DFT results

formula  case  method  remark  lower-bound value of the transition structure's imaginary frequency [cm^-1]
α-cristobalite SiO2(101) surface with 4.9 single silanols/nm²  etch step (*CH2)2(*O)SiF + HCl(g) → (*CH2)2SiClF + *OH (HCl breaking the Si-O back bond; CH2 in place of two of the site's O neighbours), 1.63 nm² cell  r2SCAN+rVV10  the saddle covers only a later part of the step; the saddle covers only part of the step; so low a frequency is only rough  60